Simulation summary

SiTa in P6_3/mmc, No. 194 / optB88-vdW (remark: without LO-TO splitting) / highest-frequency Γ mode without LO–TO splitting: 452 cm^-1
NbCoNiSi2 in I-4m2 / PET-OMat-S (machine-learned potential) / ΔHf: -0.56 eV atom⁻¹
zinc-blende Sn0.5Ge0.5 / LDA (VWN) (remark: doubtful) / average DOS within approximately ±0.2 eV of the Fermi level: 0.055 states/eV per atom
ordered ZnSe0.5Te0.5 in P-4m2, No. 115 / HSE06@PBE / theoretical electronic band gap: 1.88 eV [expt.: ZnSe0.5Te0.5 (alloy, F-43m): band gap = 2.12 eV]